Calculated properties

We ran r2SCAN on LaZr3N4 (space group P63/mmc, no. 194) and found that its reflectance (450 nm) is 10 %, its reflectance (550 nm) is 67 %, its reflectance (633 nm) is 82 % and its reflectance (650 nm) is 83 %.
We ran r2SCAN on Sc3MgCu2 (space group P4/mmm, no. 123) and found that its reflectance (450 nm) is 39 %, its reflectance (550 nm) is 55 %, its reflectance (633 nm) is 57 % and its reflectance (650 nm) is 57 %.
When Ti3SiN (space group Cmcm, no. 63) is calculated with r2SCAN, the reflectance (450 nm) is 45 %, the reflectance (550 nm) is 48 %, the reflectance (633 nm) is 52 % and the reflectance (650 nm) is 53 %.
We ran r2SCAN on Y6GeP2Se3 (space group C2/m) and found that its reflectance (450 nm) is 26 %, its reflectance (550 nm) is 27 %, its reflectance (633 nm) is 28 % and its reflectance (650 nm) is 28 %.
When TiPd2Pt (space group Amm2, no. 38) is calculated with r2SCAN, the reflectance (450 nm) is 62 %, the reflectance (550 nm) is 61 %, the reflectance (633 nm) is 63 % and the reflectance (650 nm) is 63 %.
We ran r2SCAN on Nb5Pt (space group Cmmm, no. 65) and found that its reflectance (450 nm) is 61 %, its reflectance (550 nm) is 68 %, its reflectance (633 nm) is 69 % and its reflectance (650 nm) is 69 %.
When La2Cu5Zn12 (space group R-3m) is calculated with r2SCAN, the reflectance (450 nm) is 62 %, the reflectance (550 nm) is 61 %, the reflectance (633 nm) is 61 % and the reflectance (650 nm) is 62 %.
We ran r2SCAN+rVV10 on InZrS2 (space group P3m1) and found that its reflectance (450 nm) is 44 %, its reflectance (550 nm) is 31 %, its reflectance (633 nm) is 32 % and its reflectance (650 nm) is 32 %.